Calculated properties

HISS predicts that interstitial Si near the interface of SiO2 on Si(001) (model 3) (2.3 Å into the amorphous SiO2 from interface 1, bonded to 2 O + 2 Si at charge +2, bonded to 3 Si at charge -2) (remark: one site in one model; one charge is only metastable; its depth differs with its charge; the same calculation in HSE06 missed its lab check) has a -1/-2 trap level above the silicon valence band edge of 2.65 eV.